Computed values

With r²SCAN+SOC, we obtain for the (001) face of monoclinic V$_2$CuGa in P2$_1$/m (8.3 Å film) a vacuum work function of 5.1 eV.
With DFT-HSE06, we obtain for Bi substituting for Te (site 3 of 3) in a sheet of Sb4STe5 (1 in 10) (remark: doubtful: this method may have relaxed the cell to another structure than the given one) a vacuum work function of 4.9 eV.
With DFT-r2SCAN, we obtain for the (100) face of tetragonal MnFe$_2$Ni in I4/mmm (6.9 Å film) (remark: doubtful) a vacuum work function of 4.4 eV.
Calculations on a (001) film of Pt$_2$SnBi (about 15 Å thick ({10-10} on the underlying hexagonal axes), with As for the outermost Bi) with DFT-PBEsol yield a vacuum work function of 5.1 eV.
Calculations on the (100) face of tetragonal CoNi$_2$Cu in I4/mmm (3.5 Å film) with DFT-PBEsol yield a vacuum work function of 4.9 eV.
Calculations on the (010) surface of Mo2SiGe3 in Cm (9.8 Å film) with DFT-PBEsol yield a vacuum work function of 4.7 eV.
Calculations on a (110) film of RuNi$_2$Cu$_2$Al$_5$ (about 8 Å thick (on the ordered crystal's own axes), with Ti for the outermost Al) with DFT-PBEsol yield a vacuum work function of 4.3 eV.
Calculations on the (100) surface of BaRh2GeP in I4mm (6.0 Å film) with DFT-r2SCAN yield a vacuum work function of 3.4 eV.